DFT results

SnGe15 [Cm], B(Ge) (site 9 of 15), 1 in 30
functional: RPBE
remark: doubtful: it includes the strain energy of another functional's geometry
substitution energy E_sub: 1.05 eV

WO3 [Im-3], Ta(W), 1 in 8
functional: GGA-PBEsol
remark: doubtful: it includes the strain energy of another functional's geometry
substitution energy E_sub: -0.69 eV

NiCoTiSi6 [P3m1], Fe(Co), 1 in 4
functional: PET-OMat-S (machine-learned potential)
substitution energy E_sub: 0.36 eV

SrBaSi4 [P-3m1], Bi(Si) (site 1 of 2), 1 in 16
functional: RPBE
remark: doubtful: it includes the strain energy of another functional's geometry
substitution energy E_sub: 0.74 eV